DFT results

r2SCAN+rVV10 predicts that the reaction Ge2H6(g) → Ge2H5* + H* (dissociative adsorption) at facing atoms of two dimer rows (bare Si and bare Si) on clean Si(001)-(2×1) surface (periodic cell with a 2.36 nm² cross section) (remark: a state with two lone dangling bonds may have a lower, spin-polarized form) has a surface-normal dipole change per cell (outward positive), from the surface before the step to the adsorbed products of 0.49 e Å.